First-principles data

Crystal  Symmetry  System  Method  Remark  Site spin magnetisation (Voronoi-cell integration) [electrons]
cassiterite (tin dioxide)  -  point defect S_{O}, charge +1, spin 1/2, about C2v symmetry, nucleus: Sn with 6 O at 2.04 to 2.08 Å, 4.85 Å from the atom with the most spin, mean of 4 alike  r2SCAN on HSE06 geometries  this charge is never the stable one  0.000
ordered Hf0.5Zr0.5O2  #7  (Sc_{Hf} + Si_{Hf}) complex, polar orthorhombic phase, Hf and Zr in alternate (001) planes, charge 0, spin 1/2, about C1 symmetry, nucleus: Hf with 7 O at 2.10 to 2.23 Å, 3.63 Å from the atom with the most spin  r2SCAN on HSE06 geometries  a lower, rearranged state exists  -0.001
gallium phosphide  -  point defect P_{Ga}, charge +1, spin 1/2, about C3v symmetry, nucleus: P with 4 P at 2.25 to 2.57 Å, part of the defect, 2.57 Å from the atom with the most spin  PBEsol on HSE06 geometries  -  0.163
theta-alumina  #12  (Mg_{Al} + Si_{Al}) complex, charge +1, spin 1/2, on the Al site with 4 O at a mean 1.77 Å and the Al site with 6 O at a mean 1.93 Å, about C1 symmetry, nucleus: Si with 4 O at 1.62 to 1.67 Å, part of the defect, 4.38 Å from the atom with the most spin  HSE  HSE06, which gave the structure, may spread the hole too far  0.000
4H-silicon carbide  -  (Si_{C} + O_{i}) complex, 4H polytype, charge -1, spin 1/2, on the hexagonal site of C, about Cs symmetry, nucleus: Si with 1 O at 1.82 Å, 3 C at 1.89 to 1.90 Å and 1 Si at 2.24 Å, 2.24 Å from the atom with the most spin  r2SCAN on HSE06 geometries  this charge is never the stable one  0.158
diamond cubic Si  Fd-3m  Au on Si's site next to interstitial Cr, charge 0, spin 3/2, about C3v symmetry, nucleus: Si with 4 Si at 2.36 to 2.42 Å and 1 Cr at 2.75 Å, 2.75 Å from the atom with the most spin, mean of 3 alike  r2SCAN on HSE06 geometries  may be spin-contaminated; sensitive to the k-mesh  0.043
hexagonal lanthanum oxide  #164  (Hf_{La} + V_{La}) complex, charge -3, spin 1/2, about C1 symmetry, nucleus: La with 7 O at 2.39 to 2.74 Å, 3.88 Å from the atom with the most spin  DD-PBE0 on HSE06 geometries  not fully relaxed; probably depends on the cell's size  0.102
cubic yttrium oxide  -  (F_{O} + Zr_{Y}) complex, charge -1, spin 1/2, on the Y site with 6 O at a mean 2.28 Å, about C1 symmetry, nucleus: Zr with 5 O at 2.07 to 2.44 Å, part of the defect, 3.94 Å from the atom with the most spin  DD-PBE0 on HSE06 geometries  -  0.004